DFT results

Ca₂Ir₃Zn (R3̄m, no. 166) / DFT-r2SCAN / average Bader volume per Ca atom 12.4 Å3 / average Bader volume per Ir atom 22.7 Å3 / average Bader volume per Zn atom 13.7 Å3